Task: estimate the revTPSS result for monoclinic Zn2ZrO4 in C2/m, no. 12 (remark: doubtful: it includes the strain energy of another functional's geometry).
Answer: formation energy -2.2 eV atom⁻¹

Q: What does EV93 give for orthorhombic CdSb2 in Pna21, no. 33?
A: The CBM effective mass is 0.14 m0.

Q: What does HSE06 give for orthorhombic MgSiO3 (magnesium metasilicate) in Ibam, no. 72?
A: The calculated smallest direct gap is 6.587 eV.
As measured, MgSiO3 (enstatite, Pbca) has a band gap of 8.8 eV (300 K, normal-incidence specular reflectance).

Task: estimate the HSE03 result for MgZn5S2Se4 in Cm.
Answer: calculated band gap Eg 2.5 eV

Q: What does AM05 give for cubic ZrRuFeSi in F-43m, no. 216?
A: The formation energy is -0.6 eV atom⁻¹.

Task: estimate the HSEsol+SOC result for Mo2RhC in P63/mmc.
Answer: density of states N(E) averaged over approximately EF ± 0.2 eV 0.562 states/eV per atom

Q: What does vdW-DF-cx+SOC give for rhombohedral Ti2GaB6 in R-3m, no. 166?
A: The density of states N(E) averaged over approximately EF ± 0.2 eV is 0.202 states/eV per atom.

Task: estimate the PBEsol result for hexagonal Y2C (diyttrium carbide) in P63/mmc, no. 194.
Answer: density of states N(E) averaged over approximately EF ± 0.2 eV 1.020 states/eV per atom and relative energy vs. the R-3m polymorph 37.22 meV per atom